First-principles data

GaAl2Sb3 in Cc | PBEsol | calculated E_gap 0.89 eV
ordered Sn0.25Si0.75C in Amm2, under uniaxial strain of +0.8% in the [100] direction | PBEsol | calculated E_gap 0.85 eV
ScGa3O6 in P-3m1, fixed ScIn3O6 cell | HSEsol | calculated E_gap 1.94 eV
ZrSnSe4 in P2/m, +3% biaxial strain in the (100) plane | LDA | calculated E_gap 0.00 eV